{"compound": "Hf3Se5S", "space_group": "P31m", "method": "r2SCAN+D3(BJ)", "remark": "doubtful: the k-points may have missed a band edge, or a crossing of bands", "theoretical minimum direct energy gap [eV]": 1.667}
{"compound": "monoclinic BiVP2Br2", "space_group": "Pm, No. 6", "system": "2D form, number of layers: 2", "method": "HSEsol", "remark": "doubtful: this k-mesh is coarse for a metal", "workfunction [eV]": 6.16}